First-principles data

DFT-r2SCAN predicts that Bi2La4O9 (P1, No. 1) (element: Bi) has a mean screening shift of Bi 4f7/2 of 1.39 eV.